Simulation summary

1. Ni(CO) adspecies on the Si termination of NiSi2(111): r²SCAN+rVV10//rev-vdW-DF2 (remark: the same calculation in rev-vdW-DF2 missed its lab check) formation energy (against Ni(s), CH4(g), H2O(g) and H2(g)) 1.13 eV
2. CH2CHC adsorbed on Ru/Si-terminated CsCl-type RuSi(110): optB88-vdW//rev-vdW-DF2 (remark: the same calculation in rev-vdW-DF2 missed its lab check) formation energy (against CH4(g) and H2(g)) 3.32 eV
3. F_i defect in amorphous In-Ga-Zn oxide, cation ratio In:Ga:Zn = 4:1:1, fluoride site in the -1 state, F–cation distances 2.05 Å (Zn) and 2.19 Å (In), E_F at the CB edge, ref. ½F2: HSE06 (remark: a learned potential made the glass; not checked against measurements; one site in one model) formation energy (charge -1) -2.74 eV
4. N_O defect in a-In-Ga-Zn-O with a cation ratio of In:Ga:Zn = 5:1:3, at an O site originally bonded to In at 2.07 Å, Zn at 2.15 Å, In at 2.23 Å, In at 2.34 Å, Fermi level at the conduction band minimum, against ½N2 and ½O2: r2SCAN (remark: a learned potential made the glass; not checked against measurements, and a related check on crystals missed; one site in one model; may include the glass's own relaxation; in a larger cell the conduction band may take its electrons) formation energy (charge +1) 5.12 eV
5. Mo(NH)(PF3)2/β-Mo2N(001) (mixed Mo/N termination): optB88-vdW//rev-vdW-DF2 (remark: the same calculation in rev-vdW-DF2 missed its lab check) formation energy (against Mo(s), HF(g), PH3(g), NH3(g) and H2(g)) -5.65 eV
6. P2/C54-TiSi2(111) (Si-terminated): optB88-vdW//rev-vdW-DF2 (remark: the same calculation in rev-vdW-DF2 missed its lab check; some starts fell apart, so it may be short-lived) formation energy (against PH3(g) and H2(g)) -1.34 eV
7. O_i defect in amorphous In-Ga-Zn oxide, cation ratio In:Ga:Zn = 2:1:2, at a site where it rests at charge 0 as a peroxide ion, with O bonded to Zn at 1.99 Å, Zn at 1.99 Å, and O bonded to Zn at 1.96 Å, In at 2.24 Å, Fermi level at the conduction band minimum, against ½O2: HSE06 (remark: a learned potential made the glass; not checked against measurements, and a related check on crystals missed; a single hole may be bound too weakly; one site in one model; a lower form of another sort isn't counted) formation energy (charge -1) 0.52 eV
8. CHCCCHCHC/IrAl(110) with mixed Al/Ir termination: RPBE//rev-vdW-DF2 (remark: the same calculation in rev-vdW-DF2 missed its lab check) formation energy (against CH4(g) and H2(g)) 9.79 eV
9. atomic C adsorbate/tetragonal MoSi2(112) (Si-terminated): RPBE//rev-vdW-DF2 (remark: the same calculation in rev-vdW-DF2 missed its lab check; the surface itself rearranges) formation energy (against CH4(g) and H2(g)) 2.59 eV
10. O adatom on the Ir(111) surface with an initial CH areal density of 3.9 nm⁻², cell cross-section 1.03 nm^2: rev-vdW-DF2 (remark: this method missed its lab check on clean surfaces) formation energy (against H2O(g) and H2(g)) 0.69 eV, change in adsorption energy from the clean surface (positive if weaker) 0.25 eV
11. N_O defect in a-In-Ga-Zn-O with a cation ratio of In:Ga:Zn = 10:1:1, in place of an O atom that was bonded to Ga at 1.84 and 1.86 Å and Zn at 1.94 Å, Fermi level at the bottom of the conduction band, with 1/2 N2 and 1/2 O2 as references: HISS (remark: a learned potential made the glass; not checked against measurements, and a related check on crystals missed; one site in one model; includes a lasting rearrangement of the glass) formation energy (charge +1) 4.76 eV, formation energy (charge -1) 3.97 eV
12. N_O defect in a-In-Ga-Zn-O with a cation ratio of In:Ga:Zn = 1:1:4, threefold O site in the pristine host with Ga at 1.82 Å and Zn at 1.90 and 1.94 Å, E_F = E_C, ½N2 and ½O2 as references: r2SCAN (remark: a learned potential made the glass; not checked against measurements, and a related check on crystals missed; a single hole may be bound too weakly; one site in one model) formation energy (charge 0) 4.37 eV